Calculations on the gas-phase dissociative ionization e⁻ + ZrCpF3 → ZrCpF2 + F⁺ + 2 e⁻ with ωB97M-V//ωB97X-D3(BJ) (remark: not checked against measurements) yield an E$_{th}$ (thermochemical, 0 K) of 23.87 eV.
With rev-vdW-DF2, we obtain for the reaction CH4* → CH3* + H* on Al/Ni-terminated NiAl(110) precovered with 8.5 CH3 per nm² (0.94 nm² cell) (remark: the barrier may be too high, as the path starts above the reactants' lowest state) a C-H separation at the saddle point for the dissociating bond of 1.58 Å, a magnitude of the imaginary vibrational wavenumber at the saddle point, slab kept rigid of 1035 cm^-1, a net atomic Bader charges summed over the adsorbate in the transition state of -0.25 e and a ZPE correction to the forward barrier of -0.09 eV.